| Crystal | Space group | Functional | Remark | Lowest plasmon excitation energy (polarization-averaged or polarized along the best-conducting direction) [eV] |
|---|---|---|---|---|
| monoclinic Zr₄N₃ | C2/m | r²SCAN, for the best-conducting or the mean polarisation | above a zero of ε1 at 0.72 eV that is too damped to count | 15.16 |
| tetragonal MgZr₂Cu | P4mm | r²SCAN, for the best-conducting or the mean polarisation | above a zero of ε1 at 0.60 eV that is too damped to count | 13.73 |
| hexagonal Sc₂InS | P6₃/mmc | r²SCAN+rVV10, for the best-conducting or the mean polarisation | above a zero of ε1 at 1.02 eV that is too damped to count | 7.31 |
| HfTa3C2 | P-3m1 | r²SCAN, for the best-conducting or the mean polarisation | above a zero of ε1 at 1.30 eV that is too damped to count | 22.36 |